First-principles data

## Rh6Zn5B (space group Immm), (001) surface, 12.2 Å film
vdW-DF2 results
electron work function: 5.0 eV

## (110) Li1 Ru1 Si1 Ta1 surface (space group F4̄3m, #216), 19.1 Å thick film
vdW-DF-cx results
electron work function: 3.4 eV

## (110) O7 V2 Y2 surface (space group C2/m, #12), 5.3 Å thick film
r²SCAN+D3(BJ) results
electron work function: 3.5 eV

## Ca1 Ga1 Ir2 Si1, (100)-cut slab, thickness t ≈ 8 Å (ordered-cell indices), Sr substitution at the outermost Ca sites
HSE results
electron work function: 3.8 eV

## Zr5Zn4Ga (space group P4/mmm), (110) surface, 6.5 Å film
DFT-LDA results
electron work function: 4.1 eV

## (100) Al8 W3 surface (space group C2/m, #12), 4.5 Å thick film
r²SCAN results
electron work function: 4.1 eV

## (100) Pd3 Pt4 Ru1 surface (space group I4/mmm, #139), 7.7 Å thick film
GGA-PBEsol results
electron work function: 5.4 eV

## (112̄0) As2 C2 Hf1 Ti3 surface (space group P3m1, #156), 6.4 Å thick film
r²SCAN+SOC results
electron work function: 4.0 eV

## (112̄0) Al1 Pt2 Y1 surface (space group R3̄m, #166), 8.7 Å thick film
HSEsol results
electron work function: 4.3 eV

## (110) fcc Zr surface, 7.9 Å thick film
HSE results
electron work function: 3.1 eV
measured: Zr (P63/mmc): work function = 4.21 eV (polycrystal, thermionic)

## Sc3PTe (space group P21/m), (010) surface, 7.8 Å film
DFT-LDA results
electron work function: 3.6 eV

## (001) Ta5 Ti1 W6 surface (space group Immm, #71), 6.8 Å thick film
HSE results
electron work function: 5.0 eV

## (110) Ag1 Sr2 Zn1 surface (space group P4/mmm, #123), 10.9 Å thick film
HSE12 results
electron work function: 2.7 eV

## (100) Cu2 O5 Y2 surface (space group C2/m, #12), 11.5 Å thick film
vdW-DF3-opt2 results
electron work function: 5.1 eV

## YCu4Al2 (space group I4/mmm), (101) surface, 4.0 Å film
r²SCAN+SOC results
electron work function: 4.7 eV

## (010) C1 Nb1 V1 surface (space group C2/m, #12), 6.0 Å thick film
r²SCAN results
electron work function: 3.3 eV